Computed values

| formula | case | method | remark | result |
|---|---|---|---|---|
| vacuum-separated ZrO<sub>2</sub> (100) slab containing 6 cation planes and constructed from the non-centrosymmetric orthorhombic structure (space group Pca2_1) | polar axis along c, 1 O replaced by NH on each surface per 26 Å² cell | PBEsol on r²SCAN+rVV10 geometries | not checked against measurements; the bare film is only metastable | E<sub>sub</sub> per O replaced by NH (referenced to the clean slab, NH<sub>3</sub> consumed, H<sub>2</sub>O formed, negative if favored) 1.048 eV |
| free-standing (101) slab of tetragonal (P42/nmc) Hf<sub>0.5</sub>Zr<sub>0.5</sub>O<sub>2</sub> with 5 cation layers | Miller indices referred to a 3.6 × 3.6 × 5.2 Å cell, alternating Hf and Zr planes, 1 O each replaced by 2 F per surface per 45 Å² cell | r²SCAN+rVV10 | not checked against measurements; the bare film is only metastable | ΔE<sub>rxn</sub> per O exchanged for 2 F (clean-slab reference, HF consumed, H<sub>2</sub>O formed, negative if favored) -2.627 eV; shift in bulk-based ionization potential from the bare-slab value (averaged over both surfaces) 0.78 eV |
| vacuum-separated HfO<sub>2</sub> (100) slab containing 6 cation planes and constructed from the non-centrosymmetric orthorhombic structure (space group Pca2_1) | polar along c, each face carrying 2 × 2 F in place of 2 O per 25 Å² | r²SCAN on r²SCAN+rVV10 geometries | not checked against measurements; the bare film is only metastable | ΔE<sub>rxn</sub> per O exchanged for 2 F (clean-slab reference, HF consumed, H<sub>2</sub>O formed, negative if favored) -2.315 eV |